Calculated properties

Crystal & Space group & System & Theory & Remark & Result \\
\hline
MnCoP & Pnma, no. 62 & Al in dilute solid solution & r²SCAN & it replaces P; with a chemical potential of -1.55 eV for the replaced atom & dissolution energy from the elemental solute 0.10 eV \\
tetragonal Nb$_3$Si & - & P in dilute solid solution & r²SCAN & it replaces Si; with a chemical potential of -1.97 eV for the replaced atom & dissolution energy from the elemental solute -3.04 eV \\
alpha-hafnium metal & - & Mn in dilute solid solution & r²SCAN & it replaces Hf & dissolution energy from the elemental solute 0.31 eV; enthalpy of dissolution per solute atom at saturation 0.60 eV; solute relaxation volume -6.4 Å³ per solute atom; magnetic moment of the solute atom 4.1 μB \\
Ni$_{20}$Ga$_3$B$_6$ & Fm$\bar{3}$m, no. 225 & Cu in dilute solid solution & r²SCAN & it replaces Ga; with a chemical potential of -1.01 eV for the replaced atom & dissolution energy from the elemental solute -0.26 eV \\
hexagonal Pd$_2$Ge & P$\bar{6}$2m, no. 189 & Fe in dilute solid solution & r²SCAN & it replaces Ge; with a chemical potential of -1.15 eV for the replaced atom & dissolution energy from the elemental solute 0.42 eV \\
Ti3Rh2In3 & P-62m & dilute Cu solute & r²SCAN & it replaces Rh; with a chemical potential of -1.35 eV for the replaced atom & dissolution energy from the elemental solute 0.13 eV \\
epsilon-cobalt monosilicide & - & Sc in dilute solid solution & r²SCAN & it replaces Si; with a chemical potential of -0.96 eV for the replaced atom & dissolution energy from the elemental solute 0.16 eV \\
Zr$_2$Ga$_3$ & Fdd2, no. 43 & Ta in dilute solid solution & r²SCAN & it replaces Zr; with a chemical potential of -1.01 eV for the replaced atom & dissolution energy from the elemental solute 0.08 eV \\
rutile-type ruthenium oxide & - & dilute Ta dopant on a Ru site & r²SCAN & with a chemical potential of -1.38 eV for the replaced atom & dissolution energy from the elemental solute -7.47 eV \\
V$_{12}$Al$_3$C$_8$ & P6$_3$/mcm, no. 193 & La in dilute solid solution & r²SCAN & it replaces Al; with a chemical potential of -0.76 eV for the replaced atom & dissolution energy from the elemental solute 2.84 eV \\
gold & - & Ba in dilute solid solution & r²SCAN & it replaces Au & dissolution energy from the elemental solute -0.22 eV; enthalpy of dissolution per solute atom at saturation 2.79 eV; solute relaxation volume 22.4 Å³ per solute atom; vacancy–solute binding energy at the most strongly binding neighbor site 0.99 eV \\
hexagonal pentaniobium trisilicide & - & Sb in dilute solid solution & r²SCAN & it replaces Si; with a chemical potential of -1.37 eV for the replaced atom & dissolution energy from the elemental solute 0.05 eV \\
2H-TaS2 & P63/mmc & dilute C solute on S's site & r²SCAN+rVV10 & with a chemical potential of -0.52 eV for the replaced atom & dissolution energy from the elemental solute 2.34 eV \\
Zr$_6$CoGa$_2$ & P$\bar{6}$2m, no. 189 & P in dilute solid solution & r²SCAN & it replaces Co; with a chemical potential of -0.64 eV for the replaced atom & dissolution energy from the elemental solute -3.38 eV \\
BaTiCuAs2 & I-4m2 & dilute Al solute & r²SCAN & it replaces Ti; with a chemical potential of -1.73 eV for the replaced atom & dissolution energy from the elemental solute -0.90 eV \\
Ba$_2$ZrRuO$_6$ & Fm$\bar{3}$m, no. 225 & dilute N dopant on an O site & r²SCAN & with a chemical potential of -2.23 eV for the replaced atom & dissolution energy from the elemental solute 1.48 eV \\